DFT results

Formula; Space group; Case; Method; Remark; Formation energy [eV]
Ba2CaSnTe4; P2/m; neutral calcium vacancy (VCa), 32-atom cell, chemical potentials of the pure elements; DFT (r2SCAN); -; 5.77
ZrMoSeTe3; P3m1; neutral Mo-on-Zr antisite, 24-atom cell, from the pure elements; PET-OMAD-S (machine-learned potential); doubtful: it includes the strain energy of another functional's geometry; 2.19
MgAu14Al; P4/mmm; neutral gold vacancy (VAu) (site 3 of 5), 32-atom cell, chemical potentials of the pure elements; DFT-PBEsol; -; 0.61
Co3NiP4; Pm; neutral phosphorus vacancy (VP) (next to 5 Co and 1 Ni), 32-atom cell, chemical potentials of the pure elements; r²SCAN+rVV10; -; 1.03
Sr3Pt7Zn2; C2/m; neutral antisite platinum on the zinc sublattice (PtZn), 48-atom cell, chemical potentials of the pure elements; SOGGA; doubtful: it includes the strain energy of another functional's geometry; 0.70
BaZnGa; Pnma; neutral Ga vacancy, 24-atom cell, from the pure elements; PET-OMAD-S (machine-learned potential); -; 1.09
Zr2FePt9; P4/mmm; neutral platinum vacancy (VPt) (site 3 of 4), 24-atom cell, chemical potentials of the pure elements; DFT (r2SCAN); not the ground state; 2.16
Pt4GaSn; P4/mmm; neutral antisite platinum on the tin sublattice (PtSn), 24-atom cell, chemical potentials of the pure elements; DFT-PBEsol; -; 2.47
Y3Sc2InN6; P-3m1; neutral antisite scandium on the yttrium sublattice (ScY) (site 1 of 2), 36-atom cell, chemical potentials of the pure elements; SOGGA; doubtful: it includes the strain energy of another functional's geometry; -0.10
Y2ScCu3; P4/mmm; neutral Sc vacancy, 24-atom cell, from the pure elements; DFT (r2SCAN); -; 2.64
In3PAs2; P-3m1; neutral As interstitial, 24-atom cell, from the pure elements; PET-OMat-S (machine-learned potential); doubtful: a label or description may not fit the structure that was computed; 1.00
Ga3Al4P3Sb4; Cm; neutral Ga vacancy (next to 2 P and 2 Sb), 42-atom cell, from the pure elements; PET-MAD-S 1.6 (machine-learned potential); -; 2.52